Calculated properties

trigonal YScInN3 (P-3m1) was studied in DFT-PBE, where its hole mass (harmonic mean over directions) equals 0.439 m_e. costibite (CoSbS) was studied in DFT-r2SCAN, where its density of states within about 0.2 eV of the Fermi level equals 0.073 states/eV per atom.